DFT results

amorphous InGaZnO4 with a low mass density of 5.53 g cm⁻³, Zn atom (bonded to 4 O; 3.79 Å from the defect) at an O vacancy holding one H (charge -1; as H on metal; the missing O was bonded to 1 In, 1 Ga and 2 Zn; nearest metals Zn at 1.9 Å, Ga at 1.9 Å, In at 2.3 Å, Zn at 2.4 Å and Ga at 3.5 Å) by HSE06 on r²SCAN geometries (remark: such values missed their lab check; a learned potential made the glass; it may ionize in a larger cell; metals trap two of the electrons, and in HSE06 such forms are almost never as stable as charge +1) => quadrupole coupling C_Q of ⁶⁷Zn 36.4 MHz